First-principles data

Within r2SCAN+rVV10, the reaction Ta-O + CH3OH → Ta-OCH3 + H-O of one molecule with one Ta-O bond in a-Ta2O5 (in the pre-reaction complex at one representative 2.03 Å Ta–O bond, attacked Ta coordinated by 6 O, leaving O by 3 Ta at 130° and 135° to that bond) (remark: a learned potential made the glass; other bonds change too) is found to have a partial charge of the attacked tantalum from Bader analysis of 3.02 e, a Bader charge on the leaving O atom of -1.29 e, a Bader charge of the oxygen from the molecule of -1.24 e and a q_Bader(transferred H) of 0.68 e.
The reaction Ta-N + CH3OH → Ta-OCH3 + H-N of one molecule with one Ta-N bond in a-Ta3N5 (at one 2.11 Å bond picked for a low transition state, with the attacked Ta bonded to 6 N, and the leaving N to 4 Ta at angles of 95°, 119° and 148° to the bond, in the product) was studied in r2SCAN+rVV10 (remark: a learned potential made the glass; other bonds change too; the attacked bond doesn't fully break), where its partial charge of the attacked tantalum from Bader analysis equals 2.66 e, its Bader charge on the leaving N atom equals -1.50 e, its Bader charge of the oxygen from the molecule equals -1.20 e and its q_Bader(transferred H) equals 0.45 e.